DFT results

CH<sub>2</sub>CH(CH<sub>2</sub>)NC(CH<sub>3</sub>)NC(CH<sub>2</sub>)CH<sub>2</sub>* → CH<sub>3</sub>CNCH(CH<sub>2</sub>)CH<sub>2</sub>* + CH<sub>2</sub>C(CH<sub>2</sub>)N* on Al-terminated NiAl(100) / harmonic transition-state theory on rev-vdW-DF2 (remark: this method missed its lab check on barriers) / log10(k<sub>f</sub>/s⁻¹) at 200 °C: 3.3 / log10(k<sub>f</sub>/s⁻¹) at 300 °C: 4.9 / log10(k<sub>f</sub>/s⁻¹) at 400 °C: 6.1 / log10 of the backward rate constant in site⁻¹ s⁻¹ at 300 °C and unit coverages: -2.8
amorphous mixed oxide of indium, gallium and zinc in the atomic proportions 1:1:2, Ga atom (bonded to 4 O; 3.58 Å from the defect) at interstitial H (charge -1; as H on metal; nearest metals Ga at 1.7 Å, Zn at 2.2 Å, In at 2.2 Å, Zn at 2.8 Å and In at 3.1 Å) / r²SCAN (remark: such values missed their lab check; a learned potential made the glass; usually not the lowest form at this charge) / ⁷¹Ga QCC (C_Q): 16.4 MHz / asymmetry parameter η of the electric field gradient tensor: 0.76
Cl-adsorbed Ta(110) (θ = 1.1 Cl/nm², initially adsorbate-free surface), reaction Cl(g) → Cl(surface), 0.92 nm² cell / rev-vdW-DF2//r²SCAN+rVV10 (remark: r2SCAN+rVV10 missed its lab check) / coverage-averaged reaction energy, 0 → this coverage: -4.77 eV
the reaction Mo(C6H6)(CO)3* → Mo(cyclo[CCHCHCHCHCH])(CO)3* + H* on Mo(110) precovered with 9.1 NH per nm², 1.75 nm² cell / harmonic transition-state theory on RPBE//rev-vdW-DF2 (remark: the layer rearranges into a lower form than its reference; the barrier may be too high, as the path starts above the reactants' lowest state; counts from the reactant's rearranged layer; the top may be too high, as its layer is in a higher form than the reactant's; may be too fast, as any rise to the separated fragments isn't counted) / log10(k<sub>f</sub>/s⁻¹) at 200 °C: -2.4 / log10(k<sub>f</sub>/s⁻¹) at 300 °C: 0.4 / log10(k<sub>f</sub>/s⁻¹) at 400 °C: 2.4
α-quartz silicon dioxide, Ga–Li complex (Ga<sub>Si</sub>–Li<sub>i</sub>), charge -1, spin 1/2, about C1 symmetry, nucleus: O with 1 Si at 1.57 Å and 1 Ga at 1.88 Å, 1.88 Å from the atom with the most spin / HSE06 (remark: this charge is never the stable one; the sign means little, as η is near 1) / ¹⁷O quadrupole coupling constant: -3.11 MHz / η<sub>Q</sub>: 0.92
gas-phase dissociative ionization e⁻ + Hf(SMe)4 → Hf(SMe)3 + SMe⁺ (rearranged) + 2 e⁻ / r²SCAN-D4//ωB97X-D3(BJ) (remark: not checked against measurements) / thermodynamic threshold energy at 0 K: 11.87 eV
one lead atom on an unsupported 1H-WSe<sub>2</sub> monolayer with two neighbouring selenium vacancies on the upper side / rev-vdW-DF2 on r²SCAN+rVV10 geometries (remark: not checked against measurements) / ΔE‡ for downward passage through the sheet, relative to the landing site on the upper face: 5.73 eV / energy barrier for penetration through the sheet from below, measured from the landing site: 3.67 eV
Al<sub>3</sub>O<sub>3</sub>N glass, one triplet O2 molecule, at one cell's bottleneck, centred 1.08 Å from the nearest atom of the undisturbed glass, closest contact O to Al 2.01 Å, at the transition state / r²SCAN+rVV10 (remark: a learned potential made the glass; bonds of the glass change; the search can miss sites where the gas takes an electron or reacts; for the intact gas, which may also react with the glass; the gas is partly an ion, which semilocal DFT favours; some of the gas's spin passes to the glass; the barrier is only a lower bound for its path) / highest harmonic frequency from the guest-only partial Hessian: 1100 1/cm / harmonic vibrational frequency of the guest's 2nd highest mode with the glass atoms frozen: 400 1/cm / 3rd highest harmonic frequency of the guest (host atoms fixed): 360 1/cm / 4th largest harmonic wavenumber of the guest species with the host immobilized: 310 1/cm / 5th largest harmonic wavenumber of the guest species with the host immobilized: 270 1/cm
indium gallium oxide (amorphous, 3 In per 1 Ga), Ga atom (bonded to 4 O; 3.99 Å from the defect) at an O vacancy (charge 0; the missing O was bonded to 2 In and 2 Ga; nearest metals Ga at 1.7 Å, In at 2.3 Å, Ga at 2.4 Å, In at 2.5 Å and Ga at 3.5 Å) / HSE06 on r²SCAN geometries (remark: such values missed their lab check; a learned potential made the glass; the structure isn't a minimum in HSE06; it may ionize in a larger cell) / ⁷¹Ga QCC (C_Q): -10.8 MHz
amorphous In-Ga-Zn oxide (In:Ga:Zn = 2:1:3), O atom (bonded to 1 Ga and 2 Zn; 2.86 Å from the defect) at an O vacancy holding two H (charge 0; as two H on metals; the missing O was bonded to 1 Ga and 3 Zn; nearest metals Zn at 1.9 Å, Zn at 2.0 Å, Zn at 2.5 Å, Ga at 3.2 Å and Zn at 3.3 Å) / r²SCAN (remark: not checked against measurements; a learned potential made the glass; with the core hole its sign may differ) / initial-state O 1s binding energy relative to the average for oxygen in the defect-free film: 0.01 eV / initial-state contribution to the O 1s binding energy shift, referenced to the same atom with no defect present: 0.16 eV
niobium monocarbide (space group Fm-3m), Nb-site vanadium / r²SCAN / q<sub>Bader</sub>(V): 1.54 e / atomic magnetic moment of vanadium: 1.04 μB / defect relaxation volume: -3.5 Å3 / minimum V-C distance: 2.17 Å
a single Mn adatom on Cu(110) under 3% of biaxial compression / transition-state theory on r²SCAN+rVV10 (remark: not checked against measurements; the prefactor is assumed, and may be tenfold off) / per-path rate constant for adatom exchange with a surface atom at 25 °C: 4.2e+09 s⁻¹ / per-path rate constant for adatom exchange with a surface atom at 100 °C: 1.5e+10 s⁻¹ / per-path rate constant for adatom exchange with a surface atom at 250 °C: 6e+10 s⁻¹
wurtzite gallium(III) nitride, Al–vacancy complex (Al<sub>Ga</sub>–V<sub>Ga</sub>), charge -3, C1 symmetry, local vibrational mode: the highest of 5 found about its light atoms, mainly a stretch of N-Al / RPBE at r²SCAN's lattice / ν<sub>harm</sub>: 843 1/cm
the reaction HCOOH* → CHOH* + O* on Ru(0001) precovered with 11.8 F per nm², 1.02 nm² cell / r²SCAN+rVV10//rev-vdW-DF2 (remark: the same calculation in rev-vdW-DF2 missed its lab check on clean surfaces' barriers) / activation energy from the adsorbed reactant: 1.57 eV / reverse barrier referenced to the products adsorbed separately: 0.57 eV / transition-state level on the energy profile, with the gas-phase reactant as zero: 0.09 eV / TS energy shift, covered minus clean surface, gas-referenced: 0.56 eV
rhodium metal (space group Fm-3m), foreign Mn atom on the (111) crystal face, unreconstructed, with the B step (close-packed, with a triangular microfacet), on the vicinal (332) surface with terraces 12.3 Å wide, one Mn per 8.0 Å of step, with Mn attached to the step as an adatom / LDA on rescaled PBEsol geometries / atomic magnetic moment of manganese: 3.6 μB
HZO (space group Pc), Al–N complex (Al<sub>Zr</sub>–N<sub>O</sub>), polar orthorhombic phase, Hf and Zr in alternate (001) planes, charge +1, spin 1/2, on the O site with 1 Hf and 2 Zr at a mean 2.11 Å, about C1 symmetry, nucleus: Hf with 7 O at 2.05 to 2.27 Å, 3.06 Å from the atom with the most spin / r²SCAN on HSE06 geometries (remark: the isotropic part lacks core polarization) / isotropic hyperfine coupling constant of ¹⁷⁷Hf: 29.3 MHz / ¹⁷⁷Hf anisotropic hyperfine parameter b (A∥ = a + 2b): 2.21 MHz
a regular Si-O bond near the interface of HfO2/SiO2 on Si(110), 1.0 Å into the amorphous SiO2 from interface 1, the upper (110) face of Si against SiO2, total charge 0, reaction: among the atoms of Si-O + HF, a step that breaks O-H and F-H and forms O-H, Si-F, O-Hf and Si-F / RPBE + transition-state theory with a kT/h prefactor (remark: one path at one site in one model; a more direct path may be much lower; not checked against measurements) / log10 of the ZPE-corrected forward rate constant in s⁻¹ at 125 °C: 2.6 / log10 of the ZPE-corrected forward rate constant in s⁻¹ at 400 °C: 7.0 / decadic logarithm of the ZPVE-corrected rate constant of the reverse reaction in s⁻¹ at 125 °C: 9.3 / decadic logarithm of the ZPVE-corrected rate constant of the reverse reaction in s⁻¹ at 400 °C: 11.0
SiO<sub>2</sub> film on Si<sub>3</sub>N<sub>4</sub>, N atom (bonded to 3 Si at 1.72 to 1.79 Å; 3.2 Å from the defect's centre; 0.9 Å into the amorphous SiO2 from the interface) at an N vacancy with added Cl (charge +2; 1.9 Å into the amorphous SiO2 from the interface) in a stack / HSE06 ΔSCF (remark: atoms' shifts narrowly missed their lab check; one small model of the interface; atoms move off their sites; includes this model's interface dipole) / E<sub>B</sub> − ⟨E<sub>B</sub>⟩ for N 1s (average taken inside the amorphous Si<sub>3</sub>N<sub>4</sub> without the defect): 2.37 eV
aqueous-phase water attack that cleaves the Si-O bond of a low-k carbon-doped oxide model (the Si(CH<sub>3</sub>)(OH)<sub>2</sub>-OSiH<sub>3</sub> cluster), 2 further explicit waters, in pure water, associative path / PBE0-D3(BJ)/SMD//B3LYP-D4 (remark: this method missed its lab check; in ωB97M-V/SMD it lies below a neighboring minimum, so is no barrier from that side) / TS2 free energy referenced to the free reactants (H-transfer step, T = 25 °C): 102.4 kJ/mol
monoclinic zirconium dioxide (space group P2<sub>1</sub>/c), La–vacancy complex (La<sub>Zr</sub>–V<sub>O</sub>), charge +2, spin 1/2, on the O site with 3 Zr at a mean 2.09 Å, about C1 symmetry, nucleus: Zr with 7 O at 2.04 to 2.62 Å, 2.62 Å from the atom with the most spin / HSE06 (remark: the isotropic part is numerically unsure by about 3 MHz; the isotropic part lacks core polarization) / ⁹¹Zr principal hyperfine coupling constant of smallest magnitude: 1.82 MHz / ⁹¹Zr principal hyperfine coupling constant of intermediate magnitude: 2.71 MHz / A(⁹¹Zr) principal value (largest in magnitude): 2.77 MHz
monoclinic HfO<sub>2</sub> (-111) surface after fluorination (18.3 × 10¹⁴ F atoms/cm²), surface Hf atom (bonded to 3 O and 4 F, and to S of the adsorbate; 2.1 Å below the adsorbate-free surface's top heavy atom) beside intact adsorbed BuSH, coverage 0.76 per nm² / r²SCAN ΔSCF on r²SCAN+rVV10 geometries (remark: its lab check passed, but had no case like this; the surface is metastable, as it has a lower form; a bond of the surface opens; less sure for a transition metal in a compound) / initial-state contribution to the Hf 4f7/2 core-level shift relative to the substrate peak: 0.76 eV
β-Ga2O3 (space group C2/m), Al on Ga's site next to interstitial Li, charge +1, on the Ga site with 6 O at 1.94 to 2.07 Å / r²SCAN / QTAIM charge of a single O atom 1.0 Å away from the defect centre: -1.43 e / QTAIM charge of a single O atom 2.0 Å away from the defect centre: -1.39 e / QTAIM charge of a single O atom 2.3 Å away from the defect centre: -1.40 e / QTAIM charge of a single O atom 2.5 Å away from the defect centre: -1.34 e / QTAIM charge of a single Ga atom 2.5 Å away from the defect centre: 1.88 e / QTAIM charge of a single Ga atom 2.6 Å away from the defect centre: 1.89 e
an As vacancy near the interface of Al2O3 on In-terminated InAs(001), 8.2 Å into the InAs from interface 2, the lower cation-terminated (001) face of InAs against Al2O3, at a site bonded to 4 In / TASK (remark: one site in one model; a charge may be bound only by the small cell; the same calculation in HSE06 missed its lab check) / effective correlation energy U_eff at charge state -1: 1.10 eV
CH<sub>2</sub>NH<sub>2</sub>* → CHNH<sub>2</sub>* + H* step on the (001) face of Al/Cu-terminated η2-CuAl, indexed with b < c < a / optB88-vdW//rev-vdW-DF2 (remark: not checked against measurements) / Δ<sub>r</sub>E for separately adsorbed species: 0.75 eV